First-principles data

Task: estimate the r2SCAN+rVV10 result for one CO2 molecule in densified a-SiO₂ (saddle point at a single cell's diffusion bottleneck, in an Si9O9 ring, centered 1.95 Å from the closest atom of the guest-free glass, closest contact d(C–O) = 2.35 Å) (remark: the glass is a bond-switching model).
Answer: harmonic wavenumber ν̃ of the highest-frequency guest mode in a rigid glass matrix 2420 1/cm, rigid-host harmonic frequency ω of guest mode 2 (in descending order of frequency) 1350 1/cm, 3rd highest harmonic vibrational wavenumber of the guest in the rigid glass 620 1/cm, harmonic vibrational frequency of the guest's 4th highest mode with the glass atoms frozen 590 1/cm, harmonic vibrational frequency of the guest's 5th highest mode with the glass atoms frozen 320 1/cm and harmonic vibrational frequency of the guest's 6th highest mode with the glass atoms frozen 250 1/cm